Simulation summary

Calculations on wurtzite AlN with 25% Zn and 25% Sn on the cation sublattice (stress-free, one quasi-random Al24Zn12Sn12N48 cell) with r2SCAN+rVV10 (remark: this method missed its lab check) yield an electromechanical coupling kt² of 5.3 %.
With r2SCAN+rVV10, we obtain for B-doped wurtzite AlN with B on 16.7% of cation sites ((0001) film at -3% biaxial strain, one quasi-random Al40B8N48 cell) (remark: this method missed its lab check; linear only in small strains; functionals disagree widely) an electromechanical coupling kt² of 0.4 %.
Calculations on wurtzite AlN with In on 33.3% of the cation sites ((0001) film at +1% biaxial strain, one quasi-random Al32In16N48 cell) with DFT-r2SCAN (remark: the same calculation in r2SCAN+rVV10 missed its lab check) yield an electromechanical coupling kt² of 6.5 %.
Calculations on wurtzite AlN with B on 8.33% of the cation sites and Gd on 8.33% of the cation sites (stress-free, one quasi-random Al40B4Gd4N48 cell) with DFT-HSE06 (remark: the same calculation in r2SCAN+rVV10 missed its lab check) yield an electromechanical coupling kt² of 8.8 %.
Calculations on wurtzite AlN with 8.33% Mg and 8.33% Hf on the cation sublattice ((0001) film at -1% biaxial strain, one quasi-random Al40Mg4Hf4N48 cell) with DFT-r2SCAN (remark: the same calculation in r2SCAN+rVV10 missed its lab check) yield an electromechanical coupling kt² of 7.9 %.
Calculations on wurtzite AlN with 16.7% Ca and 16.7% Si on the cation sublattice ((0001) film at +2% biaxial strain, one quasi-random Al32Ca8Si8N48 cell) with DFT-r2SCAN (remark: the same calculation in r2SCAN+rVV10 missed its lab check) yield an electromechanical coupling kt² of 7.0 %.
Calculations on Ga-doped wurtzite Al0.75Sc0.25N with Ga on 50% of cation sites (stress-free, one quasi-random Ga24Sc12Al12N48 cell) with DFT (LDA) (remark: the same calculation in r2SCAN+rVV10 missed its lab check) yield an electromechanical coupling kt² of 9.8 %.
With DFT-r2SCAN, we obtain for wurtzite GaN with B on 4.17% of the cation sites ((0001) film at -2% biaxial strain, one quasi-random Ga46B2N48 cell) (remark: not checked against measurements) an electromechanical coupling kt² of 0.4 %.
With DFT (LDA), we obtain for Sc-doped wurtzite GaN with Sc on 16.7% of cation sites ((0001) film at +3% biaxial strain, one quasi-random Ga40Sc8N48 cell) (remark: not checked against measurements) an electromechanical coupling kt² of 11.9 %.
With r2SCAN+rVV10, we obtain for wurtzite AlN with 16.7% Ca and 16.7% Zr on the cation sublattice ((0001) film at +1% biaxial strain, one quasi-random Al32Ca8Zr8N48 cell) (remark: this method missed its lab check) an electromechanical coupling kt² of 14.1 %.
Calculations on Sc-doped wurtzite AlN with Sc on 25% of cation sites ((0001) film at +1% biaxial strain, one quasi-random Al36Sc12N48 cell) with r2SCAN+rVV10 (remark: this method missed its lab check) yield an electromechanical coupling kt² of 20.8 %.
With DFT-r2SCAN, we obtain for anion-substituted wurtzite Al0.67Sc0.33N with 2.08 C and 2.08 O atoms per 100 anion sites (stress-free, one quasi-random Al32Sc16CN46O cell) (remark: the same calculation in r2SCAN+rVV10 missed its lab check) an electromechanical coupling kt² of 18.8 %.
With DFT-r2SCAN, we obtain for anion-substituted wurtzite AlN with 4.17 C and 4.17 O atoms per 100 anion sites (stress-free, Al48C2N44O2 cell) (remark: the same calculation in r2SCAN+rVV10 missed its lab check) an electromechanical coupling kt² of 7.1 %.
With DFT (LDA), we obtain for wurtzite GaN with 16.7% Mg and 8.33% Ta on the cation sublattice (stress-free, one quasi-random Ga36Mg8Ta4N48 cell) (remark: not checked against measurements) an electromechanical coupling kt² of 3.8 %.
With DFT (LDA), we obtain for wurtzite AlN with 8.33% Mg and 8.33% Ti on the cation sublattice ((0001) film at +2% biaxial strain, one quasi-random Al40Mg4Ti4N48 cell) (remark: the same calculation in r2SCAN+rVV10 missed its lab check) an electromechanical coupling kt² of 21.1 %.
Calculations on Y-doped wurtzite GaN with Y on 33.3% of cation sites ((0001) film at -2% biaxial strain, one quasi-random Ga32Y16N48 cell) with DFT-r2SCAN (remark: not checked against measurements) yield an electromechanical coupling kt² of 5.0 %.
Calculations on wurtzite AlN with 16.7% Zn and 16.7% Zr on the cation sublattice ((0001) film at -1% biaxial strain, one quasi-random Al32Zn8Zr8N48 cell) with r2SCAN+rVV10 (remark: this method missed its lab check) yield an electromechanical coupling kt² of 8.8 %.
With DFT-PBEsol, we obtain for w-AlN with 12.5% O on the anion sublattice and 4.17% compensating vacancies on the cation sublattice (stress-free, Al46N42O6 cell) (remark: the same calculation in r2SCAN+rVV10 missed its lab check) an electromechanical coupling kt² of 7.2 %.
Calculations on wurtzite ZnO with 16.7% Li and 16.7% In on the cation sublattice (stress-free, one quasi-random Zn32Li8In8O48 cell) with r2SCAN+rVV10 (remark: not checked against measurements) yield an electromechanical coupling kt² of 26.0 %.
With r2SCAN+rVV10, we obtain for wurtzite GaN with Ca on 16.7% of the cation sites and Hf on 16.7% of the cation sites ((0001) film at -2% biaxial strain, one quasi-random Ga32Ca8Hf8N48 cell) (remark: not checked against measurements) an electromechanical coupling kt² of 2.6 %.
With r2SCAN+rVV10, we obtain for the wurtzite polymorph of Al0.67Sc0.33N with P substituting for 2.08 of every 100 anions (stress-free, one quasi-random Al32Sc16PN47 cell) (remark: this method missed its lab check) an electromechanical coupling kt² of 19.1 %.
With DFT-PBEsol, we obtain for wurtzite ZnO doped with Hf (4.17% of cation sites), charge-compensated by cation vacancies (4.17% of cation sites) (stress-free, one quasi-random Zn44Hf2O48 cell) (remark: not checked against measurements; the gap is narrow, which makes responses unsure) an electromechanical coupling kt² of 5.0 %.
Calculations on wurtzite GaN with 4.17% Be and 4.17% Ti on the cation sublattice (stress-free, one quasi-random Ga44Be2Ti2N48 cell) with DFT-HSE06 (remark: not checked against measurements) yield an electromechanical coupling kt² of 1.5 %.
With DFT (LDA), we obtain for wurtzite AlN with 8.33% Ca and 8.33% Hf on the cation sublattice ((0001) film at -2% biaxial strain, one quasi-random Al40Ca4Hf4N48 cell) (remark: the same calculation in r2SCAN+rVV10 missed its lab check) an electromechanical coupling kt² of 5.9 %.
With DFT-PBEsol, we obtain for wurtzite AlN with 8.33% Ca and 8.33% Si on the cation sublattice (stress-free, one quasi-random Al40Ca4Si4N48 cell) (remark: the same calculation in r2SCAN+rVV10 missed its lab check) an electromechanical coupling kt² of 8.0 %.
Calculations on wurtzite AlN with 25% Mg and 12.5% Ta on the cation sublattice ((0001) film at -3% biaxial strain, one quasi-random Al30Mg12Ta6N48 cell) with DFT (LDA) (remark: the same calculation in r2SCAN+rVV10 missed its lab check) yield an electromechanical coupling kt² of 6.7 %.
With r2SCAN+rVV10, we obtain for wurtzite GaN with 33.3% Mg and 16.7% Nb on the cation sublattice (stress-free, one quasi-random Ga24Mg16Nb8N48 cell) (remark: not checked against measurements) an electromechanical coupling kt² of 11.8 %.
Calculations on wurtzite AlN alloyed with Y at 16.7% of cation sites, with Y filling contiguous (0001) planes in turn (stress-free, Al40Y8N48 cell) with DFT (LDA) (remark: the same calculation in r2SCAN+rVV10 missed its lab check) yield an electromechanical coupling kt² of 7.2 %.
With r2SCAN+rVV10, we obtain for wurtzite Al0.67Sc0.33N with La on 16.7% of the cation sites ((0001) film at -2% biaxial strain, one quasi-random Al24Sc16La8N48 cell) (remark: this method missed its lab check) an electromechanical coupling kt² of 7.9 %.
With r2SCAN+rVV10, we obtain for Ga-doped wurtzite Al0.67Sc0.33N with Ga on 8.33% of cation sites ((0001) film at 0% biaxial strain, one quasi-random Al28Sc16Ga4N48 cell) (remark: this method missed its lab check) an electromechanical coupling kt² of 19.8 %.
Calculations on Ga-doped wurtzite Al0.67Sc0.33N with Ga on 16.7% of cation sites ((0001) film at -1% biaxial strain, one quasi-random Al24Sc16Ga8N48 cell) with DFT-PBEsol (remark: the same calculation in r2SCAN+rVV10 missed its lab check) yield an electromechanical coupling kt² of 13.7 %.
Calculations on wurtzite Ga0.75Sc0.25N with Lu on 4.17% of the cation sites (stress-free, one quasi-random Ga34Sc12Lu2N48 cell) with DFT-HSE06 (remark: not checked against measurements) yield an electromechanical coupling kt² of 8.4 %.